DFT results

formula & symmetry & case & method & remark & defect formation enthalpy ΔH$_f$ [eV] \\
\hline
WMo$_3$ & Pm$\bar{3}$n & Mo$_{W}^{×}$ center, supercell size: 32 atoms, chemical potential limit: W-rich & DFT-PBEsol & - & -0.08 \\
InGa$_5$P$_6$ & Pmm2 & In$_{Ga}^{×}$ center (site 2 of 3), pure-element reservoirs, 24-atom supercell & DFT (LDA) & doubtful: it includes the strain energy of another functional's geometry & 0.37 \\